With PET-MAD, harmonic, on a structure that the potential relaxed and DFT didn't, we obtain for HfSbPS₆ (P1̄) a lowest optical phonon at Γ (negative if imaginary) by a learned potential of 43 cm⁻¹, a highest phonon at Γ without the LO shift by a learned potential of 601 cm⁻¹, a lowest phonon among the waves that double the cell (negative if imaginary) by a learned potential of 16 cm⁻¹, a most imaginary phonon (negative, or 0 if there is none) by a learned potential of 0 cm⁻¹, a top of the phonon spectrum by a learned potential of 621 cm⁻¹ and a mean phonon frequency by a learned potential of 221 cm⁻¹.

With PET-MAD, harmonic, on a structure that the potential relaxed and DFT didn't, we obtain for PtAlNbO6 (Pbcn) a lowest optical phonon at Γ (negative if imaginary) by a learned potential of 71 cm⁻¹, a highest phonon at Γ without the LO shift by a learned potential of 838 cm⁻¹, a lowest phonon among the waves that double the cell (negative if imaginary) by a learned potential of 37 cm⁻¹, a most imaginary phonon (negative, or 0 if there is none) by a learned potential of 0 cm⁻¹, a top of the phonon spectrum by a learned potential of 846 cm⁻¹ and a mean phonon frequency by a learned potential of 421 cm⁻¹.

With PET-MAD, harmonic, on a structure that the potential relaxed and DFT didn't, we obtain for ZrRuP2 (Pbcn) a lowest optical phonon at Γ (negative if imaginary) by a learned potential of 112 cm⁻¹, a highest phonon at Γ without the LO shift by a learned potential of 412 cm⁻¹, a lowest phonon among the waves that double the cell (negative if imaginary) by a learned potential of 67 cm⁻¹, a most imaginary phonon (negative, or 0 if there is none) by a learned potential of 0 cm⁻¹, a top of the phonon spectrum by a learned potential of 417 cm⁻¹ and a mean phonon frequency by a learned potential of 236 cm⁻¹.

Calculations on MoNi₂Si₂ (Pbcm) with PET-MAD, harmonic, on a structure that the potential relaxed and DFT didn't yield a lowest optical phonon at Γ (negative if imaginary) by a learned potential of -90 cm⁻¹, a highest phonon at Γ without the LO shift by a learned potential of 535 cm⁻¹, a lowest phonon among the waves that double the cell (negative if imaginary) by a learned potential of -94 cm⁻¹, a most imaginary phonon (negative, or 0 if there is none) by a learned potential of -94 cm⁻¹ and a top of the phonon spectrum by a learned potential of 535 cm⁻¹.

Calculations on Zn₂AlO₂(AsO₄) (Aem2) with PET-MAD, harmonic, on a structure that the potential relaxed and DFT didn't yield a lowest optical phonon at Γ (negative if imaginary) by a learned potential of 81 cm⁻¹, a highest phonon at Γ without the LO shift by a learned potential of 892 cm⁻¹, a lowest phonon among the waves that double the cell (negative if imaginary) by a learned potential of 54 cm⁻¹, a most imaginary phonon (negative, or 0 if there is none) by a learned potential of 0 cm⁻¹, a top of the phonon spectrum by a learned potential of 927 cm⁻¹ and a mean phonon frequency by a learned potential of 397 cm⁻¹.

With PET-MAD, harmonic, on a structure that the potential relaxed and DFT didn't, we obtain for HfTi₂N₄ (R3̄m) a lowest optical phonon at Γ (negative if imaginary) by a learned potential of 92 cm⁻¹, a highest phonon at Γ without the LO shift by a learned potential of 821 cm⁻¹, a lowest phonon among the waves that double the cell (negative if imaginary) by a learned potential of 31 cm⁻¹, a most imaginary phonon (negative, or 0 if there is none) by a learned potential of 0 cm⁻¹, a top of the phonon spectrum by a learned potential of 829 cm⁻¹ and a mean phonon frequency by a learned potential of 398 cm⁻¹.

With PET-OMat, harmonic, on a structure that the potential relaxed and DFT didn't, we obtain for Sr₄ScO₅ (I4/m) a lowest optical phonon at Γ (negative if imaginary) by a learned potential of 93 cm⁻¹, a highest phonon at Γ without the LO shift by a learned potential of 607 cm⁻¹, a lowest phonon among the waves that double the cell (negative if imaginary) by a learned potential of 52 cm⁻¹, a most imaginary phonon (negative, or 0 if there is none) by a learned potential of 0 cm⁻¹, a top of the phonon spectrum by a learned potential of 739 cm⁻¹ and a mean phonon frequency by a learned potential of 233 cm⁻¹.

With PET-MAD, harmonic, on a structure that the potential relaxed and DFT didn't, we obtain for BiTi₂O₅ (P1̄) a lowest optical phonon at Γ (negative if imaginary) by a learned potential of 10 cm⁻¹, a highest phonon at Γ without the LO shift by a learned potential of 758 cm⁻¹, a lowest phonon among the waves that double the cell (negative if imaginary) by a learned potential of -72 cm⁻¹, a most imaginary phonon (negative, or 0 if there is none) by a learned potential of -72 cm⁻¹ and a top of the phonon spectrum by a learned potential of 823 cm⁻¹.